When monoclinic ZrLi2Na2O4 (C2/m, #12) is calculated with PBEsol (remark: doubtful), the hole conductivity effective mass (directional harmonic mean) is 1.401 m0. We ran PBEsol on monoclinic NbYO4 (P2/c, #13) and found that its hole conductivity effective mass (directional harmonic mean) is 1.717 m0, its Hill shear modulus is 69.92 GPa, its aggregate Young's modulus Y (VRH) is 183.2 GPa, its structural energy difference relative to the I41/a form is -5.89 meV atom⁻¹ and its ν_H is 0.310. When trigonal CaSrNI (P-3m1, #164) is calculated with TM (remark: doubtful), the hole conductivity effective mass (directional harmonic mean) is 3.803 m0. When rhombohedral Al2Ga2InN5 (R3m, #160) is calculated with r2SCAN, the hole conductivity effective mass (directional harmonic mean) is 0.615 m0. We ran r2SCAN+D3(BJ)-ATM on cubic TaScCaBaO6 (F-43m, #216) (remark: doubtful) and found that its hole conductivity effective mass (directional harmonic mean) is 1.312 m0. When monoclinic Ca2SrBaO8 (C2/m, #12) is calculated with LDA (remark: doubtful), the hole conductivity effective mass (directional harmonic mean) is 2.024 m0. We ran r2SCAN on monoclinic KSbS (P2_1/m, #11) and found that its hole conductivity effective mass (directional harmonic mean) is 0.647 m0. When Ag2SiS3 (Cmc21) is calculated with PBEsol, the hole conductivity effective mass (directional harmonic mean) is 0.748 m0, the Hill shear modulus is 17.54 GPa, the aggregate Young's modulus Y (VRH) is 48.23 GPa, the highest Γ-point phonon frequency of the simulation cell is 556.6 1/cm, the ν_H is 0.375 and the longitudinal acoustic velocity (polycrystalline average) is 4.377 km/s.